First-principles data

crystal & system & theory & remark & Cu 2p3/2 XPS peak position on a Fermi-referenced binding-energy scale calibrated with one measured line [eV] & XPS chemical shift of Cu 2p3/2 from the substrate component [eV] \\
\hline
bare Cu(111) & surface Cu atom (bonded to 9 Cu, and to Cl of the adsorbate; 0.1 Å above the adsorbate-free surface's top heavy atom; one of 3 alike) beside the adsorbed product of the step MoO2Cl2 → MoO2Cl* + Cl*, coverage 1.14 per nm² & RPBE ΔSCF on r²SCAN+rVV10 geometries & its lab check passed, but had no case like this; the product may have lower forms & 932.58 & -0.23 \\